| Crystal | Symmetry | Case | Functional | Lowest optical phonon at the zone centre (negative if imaginary) [cm⁻¹] |
|---|---|---|---|---|
| B19 PtV | - | under uniaxial strain of +1.6% in the [010] direction, other dimensions fixed | MEAM (force field) | 81.22 |
| NbAsP | C2/m | +2.4% shear strain between [001] and [010] | DFT (PBEsol) | 140.5 |
| Ge7Si | Cm | - | GFN1-xTB (tight binding) | 53.22 |
| orthorhombic ZnPd$_{4}$La | Cmmm | (100) in-plane biaxial strain of -4.5% | hybrid DFT (HSE06) | 48.65 |